Simulation summary

Q: What does HSE06 on r²SCAN+rVV10 geometries give for polar orthorhombic (Pca21) Hf0.5Zr0.5O2 ((011) film at 0% biaxial strain, one quasi-random Hf16Zr16O64 cell, uniform polarization reversal through the tetragonal structure)?
A: The calculated band gap (at the transition state) is 6.1 eV.

Task: estimate the HSE06 on r²SCAN+rVV10 geometries result for polar orthorhombic (Pca21) ZrO2 with Al on 12.5% of the cation sites and compensating vacancies on 3.12% of the O sites ((111) film at +2% biaxial strain, one quasi-random Zr28Al4O62 cell, uniform polarization reversal with oxygen crossing the cation planes, through Pbcm) (remark: the polar phase is strongly distorted).
Answer: calculated band gap (at the transition state) 5.2 eV

Task: estimate the LDA result for polar orthorhombic (Pca21) HfO2 with Na on 6.25% of the cation sites and compensating vacancies on 4.69% of the O sites (stress-free, one quasi-random Hf30Na2O61 cell) (remark: not checked against measurements).
Answer: calculated band gap (counting any defect levels) 3.9 eV

Task: estimate the r²SCAN result for polar orthorhombic (Pca21) ZrO2 with Sr on 6.25% of the cation sites and Nb on 12.5% of the cation sites (stress-free, one quasi-random Zr26Nb4Sr2O64 cell) (remark: not checked against measurements).
Answer: calculated band gap (counting any defect levels) 3.5 eV